| Formula | Symmetry | System | Method | Remark | Calculated largest gap near E_F [eV] | Calculated E_LUMO − E_HOMO [eV] | observed |
|---|---|---|---|---|---|---|---|
| GeSe2 | No. 12 | substitutional iodine impurity at the selenium site, 1/24 substitution | r2SCAN+D3(BJ) | doubtful: the moment doesn't fit the electron count, so bands are partly filled on this k-mesh | 0.889 | 0.000 | undoped GeSe2 (amorphous): optical gap 2.24 eV (298 K, approximate) |
| SrSnS3 | No. 63 | - | TASK | - | 1.118 | 1.118 | - |
| GaAl5P3Sb3 | No. 6 | substitutional cadmium impurity at the aluminum site (site 4 of 5), 1/20 substitution | r2SCAN+rVV10 | - | 0.737 | 0.000 | - |
| B1 AlN | - | substitutional lithium impurity at the aluminum site, 1/27 substitution | HSE06 hybrid DFT | - | 6.060 | 0.000 | undoped AlN (hexagonal): band gap 6.2 eV (300 K, direct) |